DFT results

PBEsol gives LaRh₂Si₂C [I4/mmm] a bulk modulus of 173 GPa.

MACE-MPA-0 (machine-learned potential) gives the Ni-Au compound Ni₅Au [P4/mmm] a bulk modulus of 189 GPa.

PET-OMAD-S+D3(BJ) (machine-learned potential) gives Li₆S₂Se [I4/mmm] a bulk modulus of 44 GPa.

PET-OMAD-S (machine-learned potential) gives post-perovskite MgGeO3 [Cmcm] a bulk modulus of 175 GPa. In the lab, MgGeO3 (ilmenite, R-3) shows a bulk modulus of 187 GPa (cubic-anvil XRD).

PBEsol gives BeMgCd₂Te₄ (beryllium magnesium cadmium telluride) [P4̄2m] a bulk modulus of 44 GPa.

PBEsol gives Cd5SeTe4 [R3m] a bulk modulus of 43 GPa.

MACE-MPA-0 (machine-learned potential) predicts that LaOs₂Al₂B (lanthanum osmium aluminum boride) [P4/mmm] has a bulk modulus of 156 GPa.

rigid-ion Morse (force field) predicts that Zn₄SiGeO₈ [F4̄3m] has a bulk modulus of 188 GPa.

PBEsol predicts that NbZr₃C₄ (niobium zirconium carbide) [Pmmm] has a bulk modulus of 257 GPa.

PBEsol predicts that SrCaTi₂N₄ (strontium calcium titanium nitride) [P4mm] has a bulk modulus of 137 GPa.

BEEF-vdW predicts that the Ta-Mn-Ru compound TaMn₄Ru [F4̄3m] has a bulk modulus of 269 GPa.

HSE06 gives BaAuSn [P63/mmc] a bulk modulus of 43 GPa.